First-principles data

* Hacac(enol)/clean ZrN(100) adsorption system, coverage 0.73 per nm², intact: r²SCAN+rVV10 shortest bond from adsorbate C to surface Zr 2.43 Å, shortest bond from adsorbate O to surface Zr 2.14 Å, largest change in C-O bond length on adsorption 0.195 Å, largest change in C-C bond length on adsorption 0.101 Å, largest change in O-H bond length on adsorption -0.048 Å
* CF2 adsorbed on hydroxylated monoclinic ZrO2(-111), with 2.3 terminal OH, 2.3 bridging OH and 2.3 H2O per nm², coverage 0.75 per nm², intact: r²SCAN+rVV10 (remark: at best metastable, as a reacted form is lower in r2SCAN+rVV10; a bond of the surface opens) shortest bond from adsorbate C to surface Zr 2.25 Å, shortest bond from adsorbate C to surface O 1.32 Å, shortest hydrogen bond (O-H···F, from the surface's H to the acceptor) 1.60 Å, largest change in C-F bond length on adsorption 0.189 Å